First-principles data

Crystal, Symmetry, Method, Result
C28H34CoN4O12, P-1, HSE06, theoretical direct band gap 3.61 eV
Na2NpTe3, C2/m, r2SCAN+rVV10, separation of the two highest valence bands in the VBM spin channel 0.00 eV
Ba3Cu2Ag4, C2/m, r2SCAN, ħω_p 3.78 eV; rms Fermi velocity ⟨v_F²⟩^(1/2) 6.58 ×10⁵ m/s; ρ0λ product 23.6 ×10⁻¹⁶ Ω m²; minimum plasma energy ħω_p 3.07 eV; maximum Drude plasma frequency 4.12 eV; ρλ product along the best axis 20.4 ×10⁻¹⁶ Ω m²
Y3PdZn2, P-3m1, r2SCAN, shear modulus 36.5 GPa; Young's modulus E 94.3 GPa; Poisson coefficient 0.29; D_calc 6.30 g/cc; bulk modulus under hydrostatic loading 75.0 GPa; elastic anisotropy index Aᵁ 0.08
Ti6Ge5, Ibam, r2SCAN, partial DOS of Ti 3d states at EF per eV and Ti atom 1.38; partial DOS of Ge 4s states at EF per eV and Ge atom 0.012; partial DOS of Ge 4p states at EF per eV and Ge atom 0.11
Ca3CuZn3, C2/m, r2SCAN, reflectance at 450 nm 66 %; reflectance at 550 nm 67 %; reflectance at 633 nm 72 %; reflectance at 650 nm 73 %
DyWO4Br, P-1, r2SCAN shifted to the HSE06 gap, long-wavelength index of refraction 1.95; high-frequency dielectric constant 3.82; refractive index at a wavelength of 589 nm 2.00; birefringence Δn at long wavelengths 0.104; optical birefringence at 589 nm 0.113; Abbe number (νd) 31
Sc5ZrIr6, Immm, r2SCAN, zirconium electric field gradient (Vzz) 1.18 ×10²¹ V/m²; EFG asymmetry parameter η at the Zr site 0.34; Zr quadrupolar coupling constant CQ (absolute value) 5.00 MHz; highest pure quadrupole resonance frequency of zirconium 1.47 MHz